Calculated properties

When Na2RbCsS2 (space group No. 99) is calculated with M06-SX, the effective mass of electrons is 0.28 m0. We ran HSE06+D3(BJ) on TiZrHfSe6 (space group No. 149) (pressure: 1 GPa) and found that its computed band gap Eg is 0.22 eV. We ran HSE on Ni6Ge2Si (space group P-62m) (+1% biaxial strain in the (0001) plane) and found that its near-Fermi-level density of states (DOS, window half-width ≈ 0.2 eV) is 0.199 states/eV per atom. When Pt2FeMg (space group No. 123) is calculated with HSE, the average volume per atom is 15.0 Å3/atom. When RhRu6Ti (space group No. 225) is calculated with LDA (VWN), the near-Fermi-level density of states (DOS, window half-width ≈ 0.2 eV) is 1.001 states/eV per atom. We ran PET-OMat-S (machine-learned potential) on D022 InPd3 (+2.25% strain along the [110] axis, no transverse cell relaxation) and found that its E_strain is 4.481 meV per atom and its σ (uniaxial, tension positive) is 3.752 GPa. We ran MACE-MPA-0 (machine-learned potential) on Ti3N (space group R-3c) (remark: without LO-TO splitting) and found that its top zone-centre optical mode is 521 cm⁻¹. We ran GGA-PBEsol on Cd2SnSiN4 (space group I-4) (on the lattice of Zn2SnSiN4) and found that its lowest ω_opt(Γ) (< 0 if imaginary) is 84.93 cm⁻¹, its orientationally averaged electronic relative permittivity εr,∞ is 6.351 and its directionally averaged long-wavelength refractive index is 2.520.